{"compound": "Zn at the Rh/TiN coincidence phase boundary with (111) planes facing each other and Ti-terminated TiN", "system": "energetically preferred site, 1.00 nm² of interface per solute atom, 16:13 surface cells matched at 13.9°, mismatch strain of -0.4% and -0.4% taken up by TiN", "method": "r²SCAN", "remark": "an idealized interface, with no sites tried inside the TiN", "minimum Zn-Rh distance from the solute [Å]": 2.66, "Q_Bader(Zn solute) [e]": 0.49, "Hirshfeld-partitioned magnetic moment of solute Zn [μ_B]": 0.00, "Voronoi volume of the Zn solute [Å^3]": 14.0}
{"compound": "Zn at the Σ5 (210)[001] symmetric tilt grain boundary in fcc Rh", "system": "most stable site, one solute atom per 0.81 nm²", "method": "r²SCAN", "minimum Zn-Rh distance from the solute [Å]": 2.38, "Q_Bader(Zn solute) [e]": 0.45, "Voronoi volume of the Zn solute [Å^3]": 14.4}